{"formula": "CdS", "sg": "P63mc", "case": "wurtzite structure", "xc": "PBEsol", "unit-cell edge length a [Å]": 4.124, "c-axis lattice parameter [Å]": 6.712}
{"formula": "As on Ga's site near the interface of Al2O3 on As-terminated GaAs(001)", "case": "8.1 Å into the GaAs from interface 2, the lower As-terminated (001) face of GaAs against Al2O3, at a site bonded to 4 As", "xc": "HSE06", "remark": "one site in one model; this method missed its lab check", "isotropic HFCC (75As) of the atom with the largest spin population, charge state +1 [MHz]": 325.4}
{"formula": "Mg substituting for Ir at the Σ3 (112)[1-10] symmetric tilt grain boundary in IrAl with the CsCl structure", "case": "one solute atom per 0.88 nm²", "xc": "RPBE", "remark": "not checked against measurements", "Δ(2γ_int) per solute atom in the Rice-Wang model, solute at its most stable site on either fracture surface (negative = embrittling) [eV]": -1.79}
{"formula": "an O vacancy with added H near the interface of SiO2 on Si0.75Ge0.25(001) strained to Si", "case": "0.4 Å into the amorphous SiO2 from interface 1", "xc": "HSE06", "remark": "one site in one model; shallow levels aren't counted; its depth differs with its charge", "q(EF = E_VBM), Si0.75Ge0.25 [e]": 1, "charge state with the lowest formation energy for EF at the CBM of Si0.75Ge0.25 [e]": 0.00}
{"formula": "subsurface interstitial F under the Ni/Si-terminated NiSi(010) surface", "case": "axes b < a < c, 1.7 F atoms/nm², most stable site 2.15 to 4.3 Å deep", "xc": "rev-vdW-DF2", "frequency ν of the softest of the three localized F modes with the host held fixed [cm-1]": 170, "F vibrational frequency (second highest of three modes, frozen lattice) [cm-1]": 240, "highest of the three vibrational frequencies of F (host atoms fixed) [cm-1]": 539}
{"formula": "SiHCl3 on Si(111) whose top Si atoms each carry one Cl", "case": "coverage 0.87 per nm², intact", "xc": "r2SCAN+rVV10", "surface preparation energy (distortion to the adsorption geometry) [eV]": 0.00, "molecular deformation energy on adsorption [eV]": 0.00, "interaction term of the adsorption energy, with adsorbate and surface in their deformed geometries [eV]": -0.29, "non-local van der Waals contribution to the adsorption energy [eV]": -0.22, "change in vibrational zero-point energy (ZPE) due to adsorption [eV]": 0.01, "maximum adsorbate vibrational wavenumber (harmonic approximation) [cm-1]": 2300}
{"formula": "acid-promoted Si-C bond cleavage of SiF3-CH2NH2 by H3O⁺ in aqueous solution, a cluster model for as-deposited and plasma-treated low-k dielectrics", "case": "3 further explicit waters, etchant at 1 mol/L, an alternative to the lowest path found, associative path", "xc": "ωB97M-V/SMD//B3LYP-D4", "remark": "this method missed its lab check", "largest free energy barrier at 25 °C measured from the reactants or any preceding minimum [kJ/mol]": 130.7}
{"formula": "bulk GaSb (F-43m) in which Te substitutes for 6.25% of the Sb (N_Te = 1.1×10²¹ cm⁻³)", "case": "periodic array of neutral dopants, at the undoped r2SCAN+rVV10 lattice, no spin-orbit coupling", "xc": "TASK on r2SCAN geometries", "remark": "the same calculation in HSE06 missed its lab check", "rigid-band blue shift of the absorption edge of the undoped host at the same electron density [eV]": 0.775, "rigid-band electron optical effective mass of the undoped host at equal carrier density [m_e]": 0.204, "unscreened free-carrier plasma energy from rigid filling of the undoped host's conduction bands to the same electron concentration [eV]": 2.73}
{"formula": "ZnO", "case": "O self-interstitial, net spin 1 μB at charge +1 and 0 μB at charge 0", "xc": "r2SCAN", "remark": "one charge would lose its carrier to a band; from an extrapolated curve; such values missed their lab check", "structural relaxation energy of the q = +1 state from the atomic positions of the q = 0 state [eV]": 0.58, "dimensionless Huang–Rhys coupling constant S for the defect relaxing in charge state +1 from its charge 0 geometry": 23}
{"formula": "cubic Cu", "sg": "Fm-3m, No. 225", "case": "in tension along [211], other stresses relaxed", "xc": "RPBE", "remark": "past the first instability in r2SCAN", "true stress σ at a tensile strain of 10% [GPa]": 9.51, "true stress σ at a tensile strain of 12.5% [GPa]": 10.6, "true stress σ at a tensile strain of 15% [GPa]": 11.3, "true stress σ at a tensile strain of 17.5% [GPa]": 11.7, "true stress σ at a tensile strain of 20% [GPa]": 11.8, "true stress σ at a tensile strain of 22.5% [GPa]": 11.6}
{"formula": "Si dangling bond back-bonded to one Ge, one O and one Si near the interface of HfO2/SiO2 on Si0.5Ge0.5(001) pseudomorphically strained to Si", "case": "0.4 Å into the Si0.5Ge0.5 from interface 4, the lower (001) face of Si0.5Ge0.5 against SiO2, total charge 0, reaction: Si-H + HF → Si-F + H2", "xc": "HISS", "remark": "one path at one site in one model; an end point may not be fully relaxed; not checked against measurements", "energy of the reaction's starting structure, taking the isolated uncharged passivated site plus HF in vacuum as zero [eV]": -0.45, "transition-state energy relative to the isolated neutral passivated site and gas-phase HF [eV]": 1.39, "E_final − [E(isolated neutral passivated site) + E(HF, gas)] [eV]": -1.39, "ΔE(∞), reactants and products each at infinite separation [eV]": -1.23}
{"formula": "PdSi", "sg": "Pnma", "case": "cleavage on the (101) plane, MnP-type structure, axes b < a < c, cut between atomic planes 0.85 Å apart, with Si outermost on both sides", "xc": "r2SCAN", "remark": "not checked against measurements", "relaxed cleavage energy (sum over both faces, 1×1 cell) [J/m2]": 2.68, "ideal work of separation W_sep to create two unrelaxed surfaces [J/m2]": 3.25, "maximum traction under rigid separation [GPa]": 24.9, "opening displacement at peak traction [Å]": 0.6, "ideal work of separation per severed bond (no relaxation) [eV]": 0.48}
{"formula": "hexagonal La2O3", "sg": "P-3m1", "case": "Al on La's site next to Sr on La's site, charge 0, spin 1/2, about C1 symmetry, nucleus: Al with 4 O at 1.79 to 1.81 Å, part of the defect, 3.36 Å from the atom with the most spin", "xc": "r2SCAN on HSE06 geometries", "remark": "a lower, rearranged state exists; the isotropic part lacks core polarization", "²⁷Al isotropic hyperfine coupling constant [MHz]": -5.74, "b(²⁷Al) = (A∥ − A_iso)/2 [MHz]": 0.49}
{"formula": "cubic BN", "sg": "F-43m, No. 216", "case": "Zn incorporated on the B sublattice, charge +1, spin 1, about C3v symmetry, nucleus: B with 4 N at 1.56 to 1.57 Å, 2.78 Å from the atom with the most spin, mean of 6 alike", "xc": "PBEsol on HSE06 geometries", "¹¹B Fermi contact term A_iso [MHz]": -1.27, "b(¹¹B) (A∥ = a + 2b) [MHz]": 0.18, "¹¹B nuclear quadrupole coupling eQV_zz/h [MHz]": -0.08, "spin-up minus spin-down electron count in the atom's Voronoi cell [electrons]": -0.001}
{"formula": "bond cleavage in adsorbed SiHBr2 yielding SiBr2* + H* on the Mo/Si termination of tetragonal MoSi2(110)", "xc": "optB88-vdW//rev-vdW-DF2", "remark": "not checked against measurements", "ΔEr (each adsorbed species calculated separately) [eV]": -0.02}
{"formula": "amorphous oxide of Ga and Zn in the atomic ratio 1:2", "case": "Zn atom (bonded to 5 O; 3.12 Å from the defect) at interstitial H (charge -1; as a hydroxyl; nearest metals Zn at 2.4 Å, Zn at 2.4 Å, Ga at 2.5 Å, Zn at 2.9 Å and Zn at 3.1 Å)", "xc": "HSE06 on r2SCAN geometries", "remark": "such values missed their lab check; a learned potential made the glass; metals trap two of the electrons, and in HSE06 such forms are almost never as stable as charge +1; includes a lasting rearrangement of the glass", "⁶⁷Zn quadrupole coupling constant (C_Q) [MHz]": 15.6}
{"formula": "missing oxygen atom in amorphous In-Ga oxide with an In-to-Ga atomic ratio of 2:1", "case": "mean over 10 sites with 2 In + 1 Ga around the O site", "xc": "HSE06", "remark": "a learned potential made the glass; not checked against measurements; the RPA puts such levels lower in energy; some of its traps are shallow in r2SCAN, and may ionise in a larger cell; leaves out sites that trap nothing; at some sites another trap is over 1 eV lower", "EC − ε(+2/0), both charge states at one site [eV]": -0.29}
{"formula": "BPSG with an atomic ratio B:P:Si = 3:2:14 (modeled as Si28B6P4O75)", "case": "reaction Si-O + CH3OH → Si-OCH3 + H-O of one molecule with one Si-O bond, at one 1.63 Å bond picked for a low transition state, with the attacked Si bonded to 4 O, and the leaving O to 1 P and 1 Si at an angle of 151° to the bond", "xc": "PBE0-D3(BJ) on r2SCAN+rVV10 geometries", "remark": "the same calculation in r2SCAN+rVV10 missed its lab check on reaction energies; the glass is a bond-switching model", "reaction energy relative to the gas-phase molecule and the pristine glass (negative = exothermic) [eV]": -0.51}
{"formula": "alpha-Al2O3", "sg": "R-3c, No. 167", "case": "defect pair of Zr incorporated on the Al sublattice and Zr incorporated on the Al sublattice, charge +1, spin 1/2, about D3 symmetry, nucleus: Al with 6 O at 1.84 to 1.97 Å, 3.27 Å from the atom with the most spin, mean of 6 alike", "xc": "HSE06", "²⁷Al CQ [MHz]": 2.40, "η": 0.38, "spin-up minus spin-down electron count in the atom's Voronoi cell [electrons]": 0.000}
{"formula": "ordered Hf0.5Zr0.5O2", "sg": "Pc, No. 7", "case": "C incorporated on the O sublattice, on the O site with 2 Hf + 2 Zr neighbours at a mean 2.19 Å, net spin 0 μB at charge +2 and 1 μB at charge +1, in a metastable form at charge +1", "xc": "r2SCAN", "remark": "it has rearranged away from the named sites; one charge is never the lowest (negative U)", "configuration-coordinate difference ΔQ between the q = +2 and q = +1 equilibrium geometries [amu^½ Å]": 3.07, "largest atomic displacement between the +2 and +1 charge states [Å]": 0.19}
{"formula": "O interstitial near the amorphous HfO2/amorphous In3GaZn2O8 interface", "case": "0.8 Å into the amorphous HfO2 from interface 2, bonded to 3 Hf + 1 Zn at charge 0, bonded to 3 Hf + 1 Zn at charge -2", "xc": "HSE06", "remark": "one site in one model", "net spin magnetic moment in charge state -1 [μB]": 1, "distance from the O atom to its nearest bonded neighbor, Zn, in the -1 charge state [Å]": 2.128, "Q(O) from IAO analysis, charge state -1 [e]": -0.73, "largest local magnetic moment by Hirshfeld analysis, on O, charge state -1 [μB]": 0.47}
{"formula": "amorphous oxide of In and Zn in the atomic ratio 2:1", "case": "In atom (bonded to 6 O at 2.16 to 2.23 Å), defect-free, quenched sample 5", "xc": "LAK on r2SCAN geometries", "remark": "such values missed their lab check, which had only other elements; a learned potential made the glass", "¹¹⁵In NMR quadrupolar coupling parameter C_Q [MHz]": -128}
{"formula": "aqueous conversion of [Cu(C6H5N3)2(H2O)4]²⁺ (octahedral, doublet, ligand bound by 2 ring N, protonated at ring N ×2) to [Cu(C6H5N3)2(H2O)3]²⁺ (square pyramidal, doublet, ligand bound by 2 ring N, protonated at ring N ×2)", "case": "balanced by liquid water; ligand, in any protonation state: benzotriazole", "xc": "PBE0-D3(BJ)/SMD//B3LYP-D4 with no outer waters", "remark": "not checked against measurements", "ΔG⦵ at 25 °C [kJ/mol]": -1.6}
{"formula": "Zn interstitial in a-SiOCN with 11% H", "case": "charge 0, mean over cells", "xc": "r2SCAN", "remark": "the glass is a bond-switching model", "Bader charge of Zn in the initial state of the migration [e]": 0.82, "total magnetisation at the starting point of the migration path [μB]": 0.0, "Zn nearest-neighbor distance before migration [Å]": 1.65, "E_strain(IS) of the amorphous host, migration [eV]": 4.33}